{"compound": "ReGdH₄", "space_group": "Cmcm, No. 63", "system": "element: H", "method": "a learned potential, harmonic, on a structure that the potential relaxed and DFT didn't", "lowest optical phonon at Γ (negative if imaginary) by a learned potential [cm⁻¹]": -694, "highest phonon at Γ without the LO shift by a learned potential [cm⁻¹]": 2436, "lowest phonon among the waves that double the cell (negative if imaginary) by a learned potential [cm⁻¹]": -695, "most imaginary phonon (negative, or 0 if there is none) by a learned potential [cm⁻¹]": -695, "top of the phonon spectrum by a learned potential [cm⁻¹]": 2438}
{"compound": "SnI₂Cl₆", "space_group": "I4/m, No. 87", "method": "optB86b-vdW", "net magnetic moment [μB per atom]": 0.00}
{"compound": "YbLa₄", "space_group": "R3̄m, No. 166", "method": "DFT-PBEsol", "logarithmic mean energy of the phonons that couple [meV]": 6.4, "London penetration depth without defects [nm]": 97, "coherence length without defects [nm]": 10, "spread of the superconducting gap over the Fermi surface [%]": 27, "product of λ and the phonons' mean square energy [meV²]": 89}
{"compound": "Al₅CoSc", "space_group": "P4/mmm, No. 123", "method": "DFT-PBE", "theoretical band gap [eV]": 0.00}
{"compound": "TlOCl", "space_group": "R-3m", "method": "an optimally tuned hybrid (PBE-based)", "tuned share of exact exchange at short range [%]": 30.3, "spread of the Wannier function that it's tuned on [Å²]": 1.80}
{"compound": "rock salt ScP", "method": "PBEsol, quasi-harmonic to first order", "mean linear thermal expansion at 300 K by PBEsol [10⁻⁶/K]": 9.3, "mean linear thermal expansion from 300 to 1000 K by PBEsol [10⁻⁶/K]": 10.2, "mean Grüneisen parameter at 300 K by PBEsol": 1.41}
{"compound": "Li2Be(CN2)2", "space_group": "I-42d", "method": "DFT-r2SCAN", "electronic permittivity by r2SCAN": 2.67}
{"compound": "AsOBr", "space_group": "C2, No. 5", "method": "an optimally tuned hybrid (PBE-based, with a spin-orbit correction)", "theoretical excess of the least direct gap over the band gap, by the optimally tuned hybrid [eV]": 0.00}
{"compound": "NaAsSe₂", "space_group": "C2/c, No. 15", "method": "DFT-r2SCAN", "density [g/cm³]": 4.13, "cohesive energy [eV/atom]": 2.89}
{"compound": "Sr₃GeS₄", "space_group": "R3m, No. 160", "method": "DFT-r2SCAN", "hole mass in the heaviest direction [mₑ]": 0.53, "holes' distance to the next band at their edge [eV]": 2.30, "electrons' least distance to the next band, among the states near their edge [eV]": 0.66, "holes' least distance to the next band, among the states near their edge [eV]": 2.14}
{"compound": "ScCl₃", "space_group": "R3̄, No. 148", "method": "r2SCAN+D4", "density [g/cm³]": 2.41, "energy above competing phases [meV/atom]": -394, "measured": "density = 2.39 g/cm³ (D0_5 type)"}
{"compound": "AuCsTe", "space_group": "Pmma, No. 51", "method": "DFT-r2SCAN", "density [g/cm³]": 6.18, "energy above competing phases [meV/atom]": -53, "cohesive energy [eV/atom]": 2.96}
{"compound": "Ir₄CaSr", "space_group": "F4̄3m, No. 216", "method": "DFT-r2SCAN", "largest atomic moment [μB]": 0.26, "magnetisation [T]": 0.10, "size of the spin polarisation at Fermi level [%]": 3, "lead of parallel spins over the best other order [meV per magnetic atom]": 5}
{"compound": "NaPd", "space_group": "P-6m2", "method": "DFT-r2SCAN", "formation energy [eV per atom]": -0.06}
{"compound": "Lu₅Si₃", "space_group": "P6₃/mcm, No. 193", "method": "DFT-r2SCAN", "root-mean-square Fermi velocity [10⁵ m/s]": 2.82}
{"compound": "Sn₄Pt₄Nb₃", "space_group": "Pmm2, No. 25", "method": "DFT-r2SCAN", "net magnetic moment [μB per atom]": 0.00}
{"compound": "GaIrMo", "space_group": "F4̄3m, No. 216", "method": "vdW-DF-cx", "formation energy [eV per atom]": -0.17}
{"compound": "ZrHfSrBaO₆", "space_group": "P4mm, No. 99", "method": "r2SCAN+rVV10", "density [g/cm³]": 6.86, "energy above competing phases [meV/atom]": 24, "cohesive energy [eV/atom]": 7.06}
{"compound": "RbAlTe2", "space_group": "I-4m2", "method": "r2SCAN+rVV10", "formation energy [eV per atom]": -0.90}
{"compound": "BiAg₂HoTe₄", "space_group": "Pm, No. 6", "method": "DFT-r2SCAN", "formation energy [eV per atom]": -0.63}
{"compound": "RbBiO2", "space_group": "R-3m", "method": "r2SCAN, of the electrons alone, at long wavelengths", "refractive index": 2.241, "birefringence": 0.458}
{"compound": "Pb₂OsZr₆", "space_group": "P6̄2m, No. 189", "method": "DFT-r2SCAN", "lowest plasma frequency of any direction [eV]": 2.15, "highest plasma frequency of any direction [eV]": 4.87, "root-mean-square Fermi velocity [10⁵ m/s]": 2.92, "resistivity times mean free path [10⁻¹⁶ Ω m²]": 14.5, "resistivity times mean free path, along the best axis [10⁻¹⁶ Ω m²]": 7.4, "resistivity times mean free path, along the worst axis [10⁻¹⁶ Ω m²]": 27.4}
{"compound": "TaSiAs", "space_group": "P4/nmm, No. 129", "method": "phonons alone in r2SCAN, at 300 K", "mean free path of electrons at 300 K in r2SCAN [nm]": 8.3}
{"compound": "RuCuBe2", "space_group": "Fm-3m", "method": "DFT-r2SCAN", "density [g/cm³]": 7.61, "cohesive energy [eV/atom]": 4.70, "states at Fermi level [per eV per atom]": 0.26}